DFT results

* low quartz (SiO2), scandium substitutional on silicon, M_tot = 1 μ_B at q = 0, M_tot = 0 μ_B at q = -1: DD-r2SCAN trap level Et − Ev (-/0) 3.21 eV, trap depth Ec − Et (-/0) 7.37 eV
* perovskite BaTiO3 with 1 Ba for Ti and 1 O vacancy in 8 formula units, lowest arrangement found, stress-free, space group Cm, pseudocubic axes a ≤ b ≤ c: LDA (remark: not checked against measurements; an anion lies between two sites, so this means little; its symmetry isn't settled; includes local shifts around the defects) average polar displacement of Ti along a 0.025 Å, b component of the average Ti polar displacement 0.062 Å, mean polar displacement Δ_Ti along c 0.288 Å
* HfPtAl in P-62m: r²SCAN unit cell dimension a 6.720 Å, cell parameter along the c axis 4.005 Å
* amorphous In2O3, O atom (bonded to 4 In; 3.36 Å from the defect) at an O vacancy holding one H (charge +1; as H on metal; the missing O was bonded to 3 In; nearest metals In at 2.0 Å, In at 2.2 Å, In at 2.5 Å, In at 3.2 Å and In at 3.7 Å): r²SCAN (remark: not checked against measurements; a learned potential made the glass; without the cell's charged background, about 0.2 eV higher per unit of positive charge; with the core hole its sign may differ) O 1s XPS binding energy shift (initial-state approximation) referenced to the mean of all O sites in the defect-free film 0.11 eV, initial-state ΔBE(O 1s) vs. the same atom without the defect 0.04 eV
* Mo(CO)(NO)* → Mo(CO)* + NO* on Mo(110): harmonic transition-state theory on r2SCAN+rVV10//rev-vdW-DF2 (remark: the same calculation in rev-vdW-DF2 missed its lab check on barriers; the saddle has no imaginary mode on a rigid slab; an earlier saddle may be higher) decadic logarithm of the forward rate coefficient in s⁻¹ at 200 °C 4.0, decadic logarithm of the forward rate coefficient in s⁻¹ at 300 °C 5.5, decadic logarithm of the forward rate coefficient in s⁻¹ at 400 °C 6.6, common logarithm of the rate constant of the back reaction in s⁻¹ per site, at 300 °C and unit coverages 10.0
* Si3H8* → SiH3SiH2SiH2* + H* on the Sc/Si-terminated ScSi(010) surface (lattice constants c < a < b): optB88-vdW//rev-vdW-DF2 (remark: not checked against measurements; the program warned about an electronic state) ΔE_rxn (species adsorbed separately) -0.37 eV
* reaction TiI4(g) + 3/5 [AlI3]2(g) + 7/2 H2(g) → TiAl(s) + 1/5 AlI3(g) + 7 HI(g): optB88-vdW//rev-vdW-DF2 (remark: this method missed its lab check, putting depositions too far uphill) ΔEel for the reaction 7.48 eV, ΔG_rxn (200 °C, each gas at 1 bar) 5.76 eV, ΔG_rxn (300 °C, each gas at 1 bar) 5.45 eV, ΔG_rxn (400 °C, each gas at 1 bar) 5.15 eV
* amorphous In-Zn oxide (In:Zn = 5:1), In atom (neighbours O at 2.12, 2.17, 2.20, 2.24, 2.26 and 2.34 Å; nearest metal Zn at 3.09 Å; 5.13 Å from the defect) at an O vacancy (charge +1; the missing O was bonded to 3 In; nearest metals In at 2.1 Å, In at 2.5 Å, In at 2.6 Å, In at 3.1 Å and In at 3.3 Å): r²SCAN (remark: not checked against measurements; a learned potential made the glass; it may ionize in a larger cell; this method's Ga and In couplings were 30 to 70% too small in two measured radicals; the isotropic part lacks core polarization; this form is never the stable one in HSE06) ¹¹⁵In Fermi contact hyperfine coupling 273 MHz, ¹¹⁵In hyperfine coupling tensor principal component (smallest in magnitude) 271 MHz, intermediate-magnitude principal value of the ¹¹⁵In hyperfine tensor 271 MHz, largest-magnitude eigenvalue of the In-115 hyperfine matrix 279 MHz
* Ge(111):H (1 H per top Ge), etch step (*Ge)GeF3 + HF(g) → *GeH + GeF4(g) (HF breaking the last Ge-Ge back bond; once the site has reacted with 2 HF), computational cell spanning 1.25 nm² in the surface plane: HSE06-D3(BJ)//r2SCAN+rVV10 (remark: r2SCAN+rVV10 missed its lab check on barriers; a barrierless path may exist; may include the relief of strain in an etched pit; other bonds change too) activation energy Ea of the reverse reaction from an intermediate 0.75 eV
* Fe-substituted Pbca HfO2 (antipolar orthorhombic), Fe/(all cations) = 6.25%, compensating O vacancy site fraction = 1.56%, zero external stress, random alloy modelled by one Hf30Fe2O63 SQS: r2SCAN+rVV10 (remark: not checked against measurements) shortest axis of the pseudocubic unit cell 4.986 Å, intermediate-length cell edge in the pseudocubic setting 5.050 Å, longest pseudocubic lattice parameter 5.202 Å
* Si(110), with one H on each top Si atom, etch step H2O2(g) → H2O (near the surface, with no covalent bond to it) + O (on the site's own Si and its neighbour Si), with the surface's Si-Si parted (the first reaction of H2O2 near the Si-Si back bond of (*Si)(*SiH)2Si(OH)), 1.25 nm² cell: HSE06-D3(BJ)//r2SCAN+rVV10 (remark: not checked against measurements) initial-state adsorption energy Ead (negative for binding) -0.36 eV, product energy minus the sum of the isolated reactant energies -5.14 eV
* the reaction AlH(hfac)* → AlH* + hfac* on Al-terminated θ-CuAl2(001), hfac: hexafluoroacetylacetonate: harmonic transition-state theory on optB88-vdW//rev-vdW-DF2 (remark: the same calculation in rev-vdW-DF2 missed its lab check on barriers; the surface itself rearranges; the barrier may be too low, as DFT didn't follow the whole path; DFT didn't follow the whole path) common logarithm of the rate constant of the back reaction in s⁻¹ per site, at 300 °C and unit coverages 2.0